According to LAK with a full core hole on r2SCAN geometries, an O atom (of a hydroxyl; neighbours Ga at 1.85 Å (which has 4 O), Zn at 2.20 Å (4 O), In at 2.22 Å (5 O); H at 1.015 Å; 1.01 Å from the defect) at interstitial H (charge +1; as a hydroxyl; nearest metals Ga at 2.5 Å, In at 2.7 Å, Zn at 2.7 Å, Zn at 2.7 Å and Zn at 2.9 Å) in a-InGaZnO (In:Ga:Zn = 1:1:2) (broadening of 1 eV, energy axis shifted so the ZnO peak matches experiment) (remark: not checked against measurements; a learned potential made the glass) has a peak cross-section of the O K-edge absorption (the only peak) of 1.66 Mb.
According to r2SCAN with a full core hole, an O atom (neighbours Ga at 1.90 Å (which has 5 O), In at 2.06 Å (5 O), In at 2.18 Å (6 O)) in low-density a-InGaZnO4 model with ρ = 5.53 g·cm⁻³ (no defects, quench #6, broadening = 1 eV, energy calibrated to expt. ZnO peak) (remark: not checked against measurements; a learned potential made the glass) has a peak cross-section of the O K-edge absorption (1st of 4 peaks) of 0.66 Mb, a peak cross-section of the O K-edge absorption (2nd of 4 peaks) of 0.87 Mb, a peak cross-section of the O K-edge absorption (3rd of 4 peaks) of 0.80 Mb and a peak cross-section of the O K-edge absorption (4th of 4 peaks) of 0.38 Mb.
At the r2SCAN with half a core hole level, an O atom (neighbours In at 2.15 Å (which has 6 O), In at 2.17 Å (5 O), In at 2.28 Å (6 O), In at 2.37 Å (5 O); 2.5 Å from the defect) at an O vacancy (charge +2; the missing O was bonded to 3 In; nearest metals In at 2.3 Å, In at 2.7 Å, In at 2.8 Å, Zn at 2.9 Å and Zn at 3.0 Å) in amorphous In-Zn mixed oxide with a molar In-to-Zn ratio of 2:1 (broadening of 1 eV, energy axis shifted so the ZnO peak matches experiment) (remark: not checked against measurements; a learned potential made the glass; includes a lasting rearrangement of the glass) shows a peak cross-section of the O K-edge absorption (1st of 3 peaks) of 1.10 Mb, a peak cross-section of the O K-edge absorption (2nd of 3 peaks) of 0.72 Mb and a peak cross-section of the O K-edge absorption (3rd of 3 peaks) of 0.96 Mb.
At the r2SCAN with a full core hole level, an O atom (neighbours Zn at 1.99 Å (which has 4 O), Zn at 2.01 Å (4 O), Zn at 2.01 Å (4 O), In at 2.08 Å (4 O); 2.63 Å from the defect) at an O vacancy (charge 0; the missing O was bonded to 2 In and 1 Zn; nearest metals In at 1.6 Å, Zn at 1.6 Å, In at 2.1 Å, Zn at 2.9 Å and Zn at 3.2 Å) in amorphous In-Zn mixed oxide with a molar In-to-Zn ratio of 1:2 (broadening of 1 eV, energy axis shifted so the ZnO peak matches experiment) (remark: not checked against measurements; a learned potential made the glass) shows a peak cross-section of the O K-edge absorption (1st of 2 peaks) of 1.00 Mb and a peak cross-section of the O K-edge absorption (2nd of 2 peaks) of 1.18 Mb.
According to LAK with a full core hole on r2SCAN geometries, an O atom (neighbours Ga at 1.87 Å (which has 4 O), Ga at 1.88 Å (4 O), In at 2.16 Å (5 O); 2.72 Å from the defect) at an O vacancy (charge +2; the missing O was bonded to 2 In and 1 Ga; nearest metals In at 2.2 Å, Ga at 2.8 Å, In at 3.0 Å, Zn at 3.2 Å and Ga at 3.3 Å) in a-InGaZnO (In:Ga:Zn = 1:3:2) (broadening of 1 eV, energy axis shifted so the ZnO peak matches experiment) (remark: not checked against measurements; a learned potential made the glass) has a peak cross-section of the O K-edge absorption (1st of 2 peaks) of 1.22 Mb and a peak cross-section of the O K-edge absorption (2nd of 2 peaks) of 0.47 Mb.
At the LAK with a full core hole on r2SCAN geometries level, an O atom (neighbours Ga at 1.87 Å (which has 4 O), Ga at 1.90 Å (3 O), Zn at 2.05 Å (4 O); 2.06 Å from the defect) at an O vacancy (charge 0; the missing O was bonded to 2 Ga and 1 Zn; nearest metals Ga at 1.4 Å, Zn at 1.9 Å, Ga at 2.0 Å, Ga at 3.3 Å and Ga at 3.4 Å) in amorphous Ga-Zn mixed oxide with a molar Ga-to-Zn ratio of 1:1 (broadening of 1 eV, energy axis shifted so the ZnO peak matches experiment) (remark: not checked against measurements; a learned potential made the glass) shows a peak cross-section of the O K-edge absorption (1st of 2 peaks) of 1.20 Mb and a peak cross-section of the O K-edge absorption (2nd of 2 peaks) of 0.50 Mb.
According to r2SCAN with a full core hole, an O atom (neighbours Ga at 2.00 Å (which has 5 O), In at 2.08 Å (6 O), Ga at 2.14 Å (6 O), In at 2.19 Å (6 O)) in amorphous In-Ga oxide (In:Ga = 2:1) (defect-free, quenched sample 2, 1 eV broadening, energy scale calibrated to ZnO's measured peak) (remark: not checked against measurements; a learned potential made the glass) has a peak cross-section of the O K-edge absorption (1st of 2 peaks) of 1.12 Mb and a peak cross-section of the O K-edge absorption (2nd of 2 peaks) of 0.64 Mb.
According to r2SCAN with half a core hole, an O atom (neighbours Zn at 1.86 Å (which has 4 O), Ga at 1.89 Å (5 O), Ga at 1.92 Å (5 O)) in amorphous Ga-Zn mixed oxide with a molar Ga-to-Zn ratio of 2:1 (no defects, quench #5, broadening = 1 eV, energy calibrated to expt. ZnO peak) (remark: not checked against measurements; a learned potential made the glass) has a peak cross-section of the O K-edge absorption (1st of 3 peaks) of 1.32 Mb, a peak cross-section of the O K-edge absorption (2nd of 3 peaks) of 1.08 Mb and a peak cross-section of the O K-edge absorption (3rd of 3 peaks) of 0.55 Mb.